Computed values

PBEsol on r2SCAN+rVV10 geometries run on perovskite NdLuO3, stress-free, space group Pnma, pseudocubic axes a ≤ b ≤ c (remark: not checked against measurements) finished: a-axis Born effective charge averaged over the Nd atoms = 4.15 e, mean neodymium dynamical effective charge along the b axis = 4.15 e, average Born effective charge of Nd along the c axis = 3.52 e, a-axis Born effective charge averaged over the Lu atoms = 3.85 e, mean lutetium dynamical effective charge along the b axis = 3.85 e, average Born effective charge of Lu along the c axis = 3.76 e